{"compound": "polar o-phase (Pca21) HfO2 (010) film with 6 layers of metal ions and vacuum on both sides", "system": "polar axis c, 2×1 cell, bare, doped with 2 Gd for Hf and 1 O vacancy per 53 Å² cell, dopants in the outermost cation layer at the face with the higher vacuum level before doping", "method": "r2SCAN on r2SCAN+rVV10 geometries", "remark": "the same calculation in r2SCAN+rVV10 missed its lab check; includes the doped film's leaving its phase with the dopants in the middle", "E_seg relative to the slab center (negative favors segregation) [eV per Gd]": 0.244}